{"compound": "GaAlNP", "space_group": "P3m1", "system": "(11-20) surface, 5.2 Å film", "method": "LDA", "ionization energy [eV]": 5.56}
{"compound": "ordered GaSe0.5S0.5", "system": "2D sheet", "method": "r²SCAN", "remark": "doubtful", "E_vac − E_CBM [eV]": 3.49}
{"compound": "PtNiAl3", "space_group": "Cm", "system": "at a (11-20) biaxial strain of -0.5%", "method": "GGA-PBEsol", "lattice parameter a [Å]": 7.081, "b-axis lattice constant [Å]": 4.122, "unit cell dimension c [Å]": 5.015}
{"compound": "TiNbGe4(110) slab", "space_group": "F222", "system": "8.6 Å thick film", "method": "PW91", "electron work function [eV]": 4.11}
{"compound": "ordered CaI1.25Br0.75", "space_group": "Cm", "method": "revPBE", "calculated bandgap [eV]": 3.65}
{"compound": "AuAgAl(11-20) slab", "space_group": "R3m", "system": "5.9 Å thick film", "method": "RPBE", "electron work function [eV]": 4.13}
{"compound": "ordered Pt2Ge0.5Si0.5", "space_group": "C2/m", "system": "indium-for-silicon substitution (In(Si)), 1 in every 4 substituted", "method": "SCAN", "density of states within about 0.4 eV of the Fermi energy [states/eV per atom]": 0.289}
{"compound": "SnCuO2", "space_group": "P4mm", "system": "sheet, 1 layer", "method": "PBE+D3(BJ)", "formation energy from the elements [eV atom⁻¹]": -0.69}
{"compound": "Co2PdNi2", "space_group": "I4mm", "method": "vdW-DF-cx", "total magnetic moment per atom [Bohr magnetons per atom]": 0.98}
{"compound": "MgAl2O4", "space_group": "R3m", "system": "silicon-for-aluminum substitution (Si(Al)) (4-fold site), 1 in every 8 substituted", "method": "GGA-PBEsol", "total spin moment per cell [μB]": 0.998, "highest spin moment of any atom [μB]": 0.288}
{"compound": "Rh3CuPd2", "space_group": "P-62m", "method": "revPBE", "remark": "doubtful: it includes the strain energy of another functional's geometry", "formation energy from the elements [eV atom⁻¹]": 0.11}
{"compound": "GeTe", "system": "(11-20)-oriented film, about 10 Å thick, with cadmium in place of the outermost germanium", "method": "LDA", "electron work function [eV]": 4.83}
{"compound": "InGa2Al3As6", "space_group": "P1", "method": "HSE06", "calculated largest spacing between adjacent energy levels near the Fermi level [eV]": 1.474, "calculated gap between the highest occupied and lowest unoccupied levels [eV]": 1.474}
{"compound": "SnZnSe2", "space_group": "R3m", "system": "2D sheet, 1-layer-thick film", "method": "revPBE+D3(BJ)", "remark": "doubtful", "E_vac − E_CBM [eV]": 3.82}
{"compound": "TiSiC2", "space_group": "P3m1", "system": "phosphorus-for-carbon substitution (P(C)) (next to 1 Si and 3 Ti), biaxially strained by -1.5% in the ordered crystal's own (0001) plane, 1 out of 16", "method": "B3LYP", "remark": "doubtful", "total spin moment per cell [μB]": 0.500, "highest spin moment of any atom [μB]": 0.114}
{"compound": "ScIn3O6", "space_group": "R3", "system": "neutral antisite scandium on the indium sublattice (Sc(In)) (site 2 of 3), 30-atom supercell, referenced to the pure elements", "method": "LDA", "remark": "doubtful: it includes the strain energy of another functional's geometry", "ΔEf [eV]": -5.10}